Computed values

PBE+D3(BJ) predicts that Br substituting for Se (next to 3 Pt) in SnPt2Se6 (C2/m) (1 in 18) (remark: doubtful) has an electronic density of states near the Fermi level (within about 0.4 eV) of 0.188 states/eV per atom.
GGA-PBEsol predicts that Hf2TiN3(0 0 1) surface (Immm) (d_slab = 9.4 Å) has a work function of 3.40 eV.
revTPSS gives the (010) surface of In3P2As (Imm2) (18.9 Å film) a computed band gap of 0.77 eV.
GGA-PBEsol gives the (11-20) surface of Sn2CGe (R3m) (5.9 Å film) a mean nearest-neighbour distance of 2.188 angstrom, a separation of the film's two opposite outermost atomic planes of 5.035 angstrom and a minimum nearest-neighbour distance of 1.432 angstrom.
PBE+rVV10L gives cinnabar HgTe(10-10) surface (d_slab = 15.1 Å) an ionization potential of 5.16 eV. When HgTe (F-43m) is measured, the ionisation energy is 5.5 eV (photoelectric threshold).
HSE06@PBE gives Nb_Hf (site 2 of 2) in ordered HfGe0.5Si0.5O4 (I-4) (site fraction 1/4) a computed largest energy gap near the Fermi level of 3.028 eV, a computed ε(lowest unoccupied) − ε(highest occupied) of 2.675 eV, a net magnetic moment of the simulation cell (spin only) of 1 Bohr magnetons and a maximum local spin moment of 0.747 Bohr magnetons.
SevenNet-l3i5 (machine-learned potential) gives SnGe2O6 (C2) a cell volume per atom of 15.6 A^3/atom.
MACE-MPA-0 (machine-learned potential) predicts that TaTiNb2O8 (Pmmm) has a Debye temperature ΘD from the average sound velocity of 499.6 K.